First-principles data

* InGa2AlO6 (R3): MACE-MPA-0 (machine-learned potential) c44 72.33 GPa, isotropic Poisson ratio (VRH) 0.307, v_L (polycrystal) 7.014 km/s, aggregate shear-wave velocity V_S 3.704 km/s, Debye temperature from elastic constants 564.8 K
* AuScSe2 (P3m1), +2.4% biaxial strain in the (11-20) plane: GGA-PBEsol strain-induced change in total energy 2.945 meV per atom, average of the two in-plane principal stresses (tension taken as positive) 0.878 GPa